DFT results

| compound | space group | method | density [g/cm³] | energy above competing phases [meV/atom] | cohesive energy [eV/atom] |
|---|---|---|---|---|---|
| Cd2In2Se5 | R3m | r2SCAN+rVV10 | 5.67 | 42 | 3.06 |